Simulation summary

Calculations on P21/c HfO2(111) on I4/mmm KrF2(101) with r2SCAN+rVV10 with HSE06 band edges yield a valence offset (film less substrate) of 0.766 eV and a conduction offset (film less substrate) of 1.79 eV.
With r2SCAN+rVV10 with HSE06 band edges, we obtain for Pa-3 SrN2O6(111) on P63/mmc SrIn2P2(0001) a valence offset (film less substrate) of -4.92 eV and a conduction offset (film less substrate) of -0.146 eV.
With r2SCAN+rVV10 with HSE06 band edges, we obtain for AlSb(110)/In4Te3(010) a valence offset (film less substrate) of -0.451 eV and a conduction offset (film less substrate) of 0.637 eV.
Calculations on AgAuF4(101)/CuInS2(101), coincidence cell 2 with r2SCAN+rVV10 with HSE06 band edges yield a valence offset (film less substrate) of -1.05 eV and a conduction offset (film less substrate) of 0.0586 eV.